DFT results

Within r2SCAN, SrPdO3 (space group P63mc, hexagonal) is found to have an electron density-of-states effective mass of 7.4 m₀, a N_c at room temperature of 5.1e+20 cm^-3, an energy offset of the second conduction band from the first of 0.00 eV, a m_h* of 2.8 m₀, a hole DOS effective mass of 5.8 m₀ and an effective density of states at the valence band edge at room temperature of 3.5e+20 cm^-3.
K2TlIrBr6 (space group R-3, rhombohedral) was studied in r2SCAN+rVV10, where its electron density-of-states effective mass equals 3.3 m₀, its N_c at room temperature equals 1.5e+20 cm^-3, its energy offset of the second conduction band from the first equals 0.00 eV, its m_h* equals 2.6 m₀, its hole DOS effective mass equals 6.0 m₀ and its effective density of states at the valence band edge at room temperature equals 3.7e+20 cm^-3.
Within r2SCAN+rVV10, sodium hexabromorhenate(IV) (Na2ReBr6) (space group R-3, rhombohedral) is found to have an electron density-of-states effective mass of 5.5 m₀, a N_c at room temperature of 3.2e+20 cm^-3, an energy difference from the first conduction band to the next with the same spin of 0.03 eV, a m_h* of 2.6 m₀, a hole DOS effective mass of 2.7 m₀ and an effective density of states at the valence band edge at room temperature of 1.1e+20 cm^-3.
Within r2SCAN, RuAs4 (space group P21/c, monoclinic) is found to have an electron density-of-states effective mass of 0.84 m₀, a N_c at room temperature of 1.9e+19 cm^-3, an energy offset of the second conduction band from the first of 0.54 eV, a m_h* of 0.52 m₀, a hole DOS effective mass of 0.99 m₀ and an effective density of states at the valence band edge at room temperature of 2.5e+19 cm^-3.
Within r2SCAN, BaNp2F8 (space group C2/m) is found to have an electron density-of-states effective mass of 36 m₀, a N_c at room temperature of 5.4e+21 cm^-3, an energy difference from the first conduction band to the next with the same spin of 0.00 eV, a hole DOS effective mass of 48 m₀, an effective density of states at the valence band edge at room temperature of 8.4e+21 cm^-3 and a splitting between the top valence band and the next same-spin band of 0.00 eV.
Cs2TeBr4Cl2 (space group I4/mmm, tetragonal) was studied in r2SCAN+rVV10, where its electron density-of-states effective mass equals 1.3 m₀, its N_c at room temperature equals 3.6e+19 cm^-3, its energy offset of the second conduction band from the first equals 0.97 eV, its m_h* equals 1.5 m₀, its hole DOS effective mass equals 3.5 m₀ and its effective density of states at the valence band edge at room temperature equals 1.7e+20 cm^-3.
Within r2SCAN+rVV10, ordered Sr0.75Ca0.25S (space group P4/mmm, tetragonal) is found to have an electron density-of-states effective mass of 0.96 m₀, a N_c at room temperature of 2.4e+19 cm^-3, an energy offset of the second conduction band from the first of 0.00 eV, a m_h* of 0.93 m₀, a hole DOS effective mass of 1.9 m₀ and an effective density of states at the valence band edge at room temperature of 6.8e+19 cm^-3.
Li2SrSnSe4 (space group I-42m, tetragonal) was studied in r2SCAN+rVV10, where its electron density-of-states effective mass equals 0.53 m₀, its N_c at room temperature equals 9.7e+18 cm^-3, its energy offset of the second conduction band from the first equals 1.73 eV, its m_h* equals 0.72 m₀, its hole DOS effective mass equals 0.76 m₀ and its effective density of states at the valence band edge at room temperature equals 1.7e+19 cm^-3.
Li2TaSbO6 (space group R3) was studied in r2SCAN, where its electron density-of-states effective mass equals 1.6 m₀, its N_c at room temperature equals 4.9e+19 cm^-3, its energy offset of the second conduction band from the first equals 1.50 eV, its m_h* equals 3.3 m₀, its hole DOS effective mass equals 9.3 m₀ and its effective density of states at the valence band edge at room temperature equals 7.1e+20 cm^-3.
Within r2SCAN, CsK2Tl3F6 (space group C2/m) is found to have an electron density-of-states effective mass of 2.0 m₀, a N_c at room temperature of 6.9e+19 cm^-3, an energy offset of the second conduction band from the first of 0.40 eV, a m_h* of 3.4 m₀, a hole DOS effective mass of 4.9 m₀ and an effective density of states at the valence band edge at room temperature of 2.7e+20 cm^-3.
Ga2SnI6 (space group R3, rhombohedral) was studied in r2SCAN+rVV10, where its electron density-of-states effective mass equals 3.7 m₀, its N_c at room temperature equals 1.8e+20 cm^-3, its energy offset of the second conduction band from the first equals 0.42 eV, its m_h* equals 1.2 m₀, its hole DOS effective mass equals 1.6 m₀ and its effective density of states at the valence band edge at room temperature equals 4.9e+19 cm^-3.
Within r2SCAN+U, Ba2NiTeO6 (space group R-3m, rhombohedral) is found to have an electron density-of-states effective mass of 9.3 m₀, a N_c at room temperature of 7.1e+20 cm^-3, an energy difference from the first conduction band to the next with the same spin of 0.13 eV, a m_h* of 3.2 m₀, a hole DOS effective mass of 4.8 m₀ and an effective density of states at the valence band edge at room temperature of 2.6e+20 cm^-3.
Within r2SCAN+rVV10, In2SnI2Br2 (space group C2/m, monoclinic) is found to have an electron density-of-states effective mass of 0.97 m₀, a N_c at room temperature of 2.4e+19 cm^-3, an energy offset of the second conduction band from the first of 1.11 eV, a m_h* of 0.60 m₀, a hole DOS effective mass of 1.4 m₀ and an effective density of states at the valence band edge at room temperature of 4.1e+19 cm^-3.
Within r2SCAN, K3Ba2TcO6 (space group C2/m, monoclinic) is found to have an electron density-of-states effective mass of 6.5 m₀, a N_c at room temperature of 4.2e+20 cm^-3, an energy difference from the first conduction band to the next with the same spin of 0.77 eV, a m_h* of 5.9 m₀, a hole DOS effective mass of 5.7 m₀ and an effective density of states at the valence band edge at room temperature of 3.4e+20 cm^-3.
Within r2SCAN, Na3VO3Se (space group R3c, rhombohedral) is found to have an electron density-of-states effective mass of 11 m₀, a N_c at room temperature of 9.4e+20 cm^-3, an energy offset of the second conduction band from the first of 0.00 eV, a m_h* of 5.3 m₀, a hole DOS effective mass of 17 m₀ and an effective density of states at the valence band edge at room temperature of 1.7e+21 cm^-3.
Li3HTe (space group Pm-3m, cubic) was studied in r2SCAN, where its electron density-of-states effective mass equals 2.2 m₀, its N_c at room temperature equals 8.2e+19 cm^-3, its energy offset of the second conduction band from the first equals 0.00 eV, its m_h* equals 0.39 m₀, its hole DOS effective mass equals 1.3 m₀ and its effective density of states at the valence band edge at room temperature equals 3.7e+19 cm^-3.
Within r2SCAN, Sb2O2(Se2O5)(SeO3)2 (space group Pc, monoclinic) is found to have an electron density-of-states effective mass of 2.0 m₀, a N_c at room temperature of 7e+19 cm^-3, an energy offset of the second conduction band from the first of 0.02 eV, a m_h* of 3.4 m₀, a hole DOS effective mass of 6.1 m₀ and an effective density of states at the valence band edge at room temperature of 3.8e+20 cm^-3.
Within r2SCAN, Sr2LaF8 (space group Immm, orthorhombic) is found to have an electron density-of-states effective mass of 9.0 m₀, a N_c at room temperature of 6.8e+20 cm^-3, a m_h* of 8.0 m₀, a hole DOS effective mass of 6.4 m₀, an effective density of states at the valence band edge at room temperature of 4.1e+20 cm^-3 and a splitting between the top valence band and the next same-spin band of 0.00 eV.
Within r2SCAN, Ba2O(SO4) (space group C2/m, monoclinic) is found to have an electron density-of-states effective mass of 0.56 m₀, a N_c at room temperature of 1e+19 cm^-3, an energy offset of the second conduction band from the first of 0.95 eV, a m_h* of 3.4 m₀, a hole DOS effective mass of 9.3 m₀ and an effective density of states at the valence band edge at room temperature of 7.2e+20 cm^-3.
Within r2SCAN, Li2AgBiF6 (space group R3) is found to have an electron density-of-states effective mass of 0.87 m₀, a N_c at room temperature of 2e+19 cm^-3, an energy offset of the second conduction band from the first of 1.99 eV, a m_h* of 13 m₀, a hole DOS effective mass of 30 m₀ and an effective density of states at the valence band edge at room temperature of 4.1e+21 cm^-3.
Within r2SCAN+U, Sr2CrO3Cl (space group P4/nmm, tetragonal) is found to have an electron density-of-states effective mass of 4.5 m₀, a N_c at room temperature of 2.4e+20 cm^-3, an energy difference from the first conduction band to the next with the same spin of 0.00 eV, a m_h* of 3.7 m₀, a hole DOS effective mass of 7.0 m₀ and an effective density of states at the valence band edge at room temperature of 4.6e+20 cm^-3.
C4H4O6Pb (space group P212121, orthorhombic) was studied in r2SCAN+rVV10, where its electron density-of-states effective mass equals 2.6 m₀, its N_c at room temperature equals 1.1e+20 cm^-3, its energy offset of the second conduction band from the first equals 0.03 eV, its m_h* equals 3.8 m₀, its hole DOS effective mass equals 6.7 m₀ and its effective density of states at the valence band edge at room temperature equals 4.3e+20 cm^-3.
Within r2SCAN, Rb3NaW2O8 (space group P-3m1) is found to have an electron density-of-states effective mass of 0.61 m₀, a N_c at room temperature of 1.2e+19 cm^-3, an energy offset of the second conduction band from the first of 0.14 eV, a m_h* of 7.1 m₀, a hole DOS effective mass of 16 m₀ and an effective density of states at the valence band edge at room temperature of 1.6e+21 cm^-3.
Within r2SCAN+rVV10, C7H12O6 (space group P21, monoclinic) is found to have an electron density-of-states effective mass of 7.1 m₀, a N_c at room temperature of 4.8e+20 cm^-3, an energy offset of the second conduction band from the first of 0.00 eV, a m_h* of 6.7 m₀, a hole DOS effective mass of 11 m₀ and an effective density of states at the valence band edge at room temperature of 9.3e+20 cm^-3.